Calculated properties

Compound & Symmetry & Case & Functional & Remark & Result \\
\hline
(312) twin boundary of MnP-structured NiSi & - & - & r²SCAN & a lower structure may exist & distance from the center of the largest interstitial hole to the nearest nucleus 2.18 Å \\
InGaZnO4 in the amorphous state & - & O atom (bonded to 3 In and 1 Zn at 2.02 to 2.34 Å), defect-free, quenched sample 5 & LAK on r2SCAN geometries & such values missed their lab check; a learned potential made the glass & C_Q(¹⁷O) 1.94 MHz \\
bare InP(110) & - & C atom (bonded to 3 H and C) of intact adsorbed EtSH, coverage 0.68 per nm² & HSE06 ΔSCF on r2SCAN+rVV10 geometries & its lab check passed, but had no case like this & C 1s core-level binding energy (CLBE, from the surface's pre-adsorption vacuum level, aligned to one measured peak) 290.26 eV \\
CO adsorbed on Ir(111) with a precoverage of 3.9 CH nm⁻² & - & 1.03 nm² cell & r2SCAN+rVV10//rev-vdW-DF2 & the same calculation in rev-vdW-DF2 missed its lab check on clean surfaces & energy of adsorption (negative = exothermic) -2.24 eV; ΔΔE_ads vs. clean surface (positive = weaker binding) 0.18 eV \\
indium arsenide & F-43m & Ge on In's site at the antiphase boundary on (110), after sliding sideways from the ideal structure, charge +1 & PBEsol on r2SCAN geometries & not checked against measurements; the reference site may not be converged & ΔE_seg (site adjacent to the fault plane, nearest position, negative = segregation favored) -0.317 eV \\
wurtzite ZnO alloyed with Mg at 50% of the cation sites & - & (0001) film at -2% biaxial strain, one quasi-random Zn24Mg24O48 cell, single domain & r²SCAN & not checked against measurements & piezoelectric coefficient e33 1.16 C/m²; piezoelectric coefficient e31 -0.71 C/m²; piezoelectric coefficient e15 -0.55 C/m²; substrate-clamped piezoelectric coefficient (e31,f) -1.25 C/m² \\
dried a-SiO2 slab with a free OH coverage of 1.4 nm⁻² and strained Si exposed at the surface & - & O atom (bonded to H and C, and to Si of the surface) of intact adsorbed MeOH, coverage 0.69 per nm² & r2SCAN on r2SCAN+rVV10 geometries & one small patch, and a learned potential made the glass; the surface is metastable, as it has a lower form & ground-state QTAIM charge of O -1.28 e; q_Bader(O) with the core hole (hole charge included) -0.80 e; number of electrons gained by the adsorbate on core-hole formation from Bader analysis, which overestimates the charge transfer 0.15 \\
*Si2H6 → *SiH3SiH2 + *H on (CH3)3CN*-precovered Mo(110), 1.7 (CH3)3CN* nm⁻² & - & 1.75 nm² cell & rev-vdW-DF2 & the saddle is mainly another motion than the bond's breaking & transition-state Si–H bond length for the bond being broken 1.49 Å; magnitude of the imaginary frequency at the transition state in the rigid-slab approximation 31 cm-1; transition-state net Bader charge of the adsorbate -0.03 e; zero-point vibrational energy correction to the forward reaction barrier 0.00 eV \\